Calculated properties

Formula; Case; Functional; Remark; Result
clean TiN(100); "reaction [C4H9S]* + Ru(acac)2(CO)2 → [C4H9S]Ru(acac)2(CO)* + CO (Ru(acac)2(CO)2 = bis(acetylacetonato)dicarbonylruthenium) at a full inhibitor layer of butanethiol (bound by BuSH → C4H9S* + ½ H2; 5.6 per nm²), less one molecule per cell,, A = 1.78 nm², P = 10 Pa"; transition-state theory on rev-vdW-DF2//r2SCAN+rVV10; "not checked against measurements; a higher saddle may lie on the way; a structure isn't fully relaxed; from a constrained structure, not a true saddle; its electronic state is in doubt; the products lie above the transition state; the reference layer relaxed to a lower form; with estimated vibrations"; "log10 of the net rate per site in s⁻¹ at 150 °C, ignoring competing reactions -43.2; log10 of the net rate per site in s⁻¹ at 250 °C, ignoring competing reactions -35.2; log10 of the net rate per site in s⁻¹ at 350 °C, ignoring competing reactions -29.8"
bare (0001) face of ruthenium; "reaction Ru(EtCp)2 → C14H17Ru* + H* (by C-H scission; Ru(EtCp)2 = bis(ethylcyclopentadienyl)ruthenium) at a full inhibitor layer of butyl(dimethylamino)dimethylsilane (bound by SiMe2(nBu)(NMe2) → SiC8H20N* + ½ H2; 1.9 per nm²), 1.57 nm² surface unit cell"; rev-vdW-DF2//r2SCAN+rVV10; "not checked against measurements; an unconfirmed saddle; the inhibitors move aside, over an unknown barrier"; "transition-state level, with the zero of energy at the separated reactants 0.56 eV; activation energy from the adsorbed state 1.21 eV; shift of the transition-state energy by the inhibitor, inhibited less uninhibited surface, each at its best site 2.39 eV"
HfO2 (amorphous, bare surface); "bis(ethylcyclopentadienyl)ruthenium adsorbed on a full inhibitor layer of (dimethylamino)trimethylsilane (bound by SiMe3(NMe2) → SiC3H9* + C2H6N*; 0.8 per nm²), A = 1.19 nm², P = 10 Pa"; transition-state theory on r2SCAN+rVV10; "not checked against measurements; one patch of a glass that a learned potential made; with estimated vibrations"; log10 of the equilibrium fractional coverage by the intact molecule at 250 °C, ignoring reactions -4.3
bare (110) face of tungsten; "reaction SiH3(NiPr2) → SiH3* + NiPr2* (SiH3(NiPr2) = (diisopropylamino)silane) at a full inhibitor layer of aniline (bound by aniline → C6H6N* + ½ H2; 2.7 per nm²), 1.48 nm² surface unit cell"; rev-vdW-DF2//r2SCAN+rVV10; "not checked against measurements; from a constrained structure, not a true saddle; the inhibitors move aside, over an unknown barrier"; "transition-state level, with the zero of energy at the separated reactants 1.71 eV; activation energy from the adsorbed state 3.21 eV; shift of the transition-state energy by the inhibitor, inhibited less uninhibited surface, each at its best site 4.32 eV"
SiOCH, modeled as methylated amorphous SiO2 with 2.8 Si-CH3 and 1.4 OH per nm²; "reaction O-H* + Ir(MeCp)(chd) → O-Ir(MeCp)(chd·H)* (Ir(MeCp)(chd) = (1,3-cyclohexadiene)(methylcyclopentadienyl)iridium) at a full inhibitor layer of (dimethylamino)trimethylsilane (bound by SiMe3(NMe2) + H* → SiC3H9* + C2H7N; 0.7 per nm²), A = 1.45 nm², P = 10 Pa"; transition-state theory on optB88-vdW//r2SCAN+rVV10; "not checked against measurements; one patch of a glass that a learned potential made; the product can fall back, so it assumes a further step that takes 1 s; the slab may have a lower form; with estimated vibrations"; "log10 of the net rate per site in s⁻¹ at 150 °C, ignoring competing reactions -14.4; log10 of the net rate per site in s⁻¹ at 250 °C, ignoring competing reactions -13.4; log10 of the net rate per site in s⁻¹ at 350 °C, ignoring competing reactions -13.7"
bare Mo(110); "MoF6 adsorbed on a full inhibitor layer of 3-hexyne (bound by hexyne → C6H9* + ½ H2; 3.3 per nm²), less one molecule per cell,, 1.54 nm² cell"; rev-vdW-DF2//r2SCAN+rVV10; not checked against measurements; non-dissociative adsorption energy (negative if bound) -2.66 eV
bare (111) face of copper; "reaction AlHMe2 → AlHMe* + Me* (AlHMe2 = hydridodimethylaluminium) at a full inhibitor layer of butanethiol (bound by BuSH → C4H9S* + ½ H2; 6.1 per nm²), A = 1.48 nm², P = 10 Pa"; transition-state theory on rev-vdW-DF2//r2SCAN+rVV10; "not checked against measurements; from a constrained structure, not a true saddle; the inhibitors move aside, over an unknown barrier; the product can fall back, so it assumes a further step that takes 1 s; the top may be a constrained point on the way into the layer; with estimated vibrations"; "log10 of the net rate per site in s⁻¹ at 150 °C, ignoring competing reactions -22.4; log10 of the net rate per site in s⁻¹ at 250 °C, ignoring competing reactions -20.5; log10 of the net rate per site in s⁻¹ at 350 °C, ignoring competing reactions -19.1"
β-Si3N4(0001) with 6.0 OH and 6.0 NH per nm², carrying the product of O-H* + Ru(PhEt)(Et-chd) → O-Ru(PhEt)(Et-chd·H)*; reaction Ru(PhEt)(Et-chd·H)* + H2 → RuH(PhEt)* + Et-chd·H2, 1.50 nm² surface unit cell; HSE06-D3(BJ)//r2SCAN+rVV10; "not checked against measurements; the slab has a lower form"; "reaction energy before product desorption, relative to the separated reactants 0.49 eV; ΔE, separated reactants → separated products 0.47 eV; product desorption energy -0.02 eV"
TiN(111), with a full layer of NH in the places of the next N versus methylated amorphous SiO2 (a model of SiOCH), with 2.8 Si-CH3 and 1.4 OH per nm²; initial uptake of tricarbonyl(2,3-dimethylbutadiene)ruthenium with no inhibitor, precursor pressure of 10 Pa; transition-state theory on optB88-vdW//r2SCAN+rVV10 (no better than guessing on published processes); "r2SCAN+rVV10 missed its lab check on sticking probabilities; first steps on ideal surfaces, not a film's selectivity; one patch of a glass that a learned potential made; the limits are for a further step that takes 1 s or no time; the slab may have a lower form; this approach missed its lab check on selectivity; uptake on NH-covered TiN may be too low; uptake on SiOCH may be too low"; "lower limit of log10 of the uptake rate on NH-covered TiN over that on SiOCH (150 °C) -12.3; lower limit of log10 of the uptake rate on NH-covered TiN over that on SiOCH (250 °C) -11.9; lower limit of log10 of the uptake rate on NH-covered TiN over that on SiOCH (350 °C) -11.7; upper limit of log10 of the uptake rate on NH-covered TiN over that on SiOCH (150 °C) -2.5; upper limit of log10 of the uptake rate on NH-covered TiN over that on SiOCH (250 °C) 0.3; upper limit of log10 of the uptake rate on NH-covered TiN over that on SiOCH (350 °C) 1.7"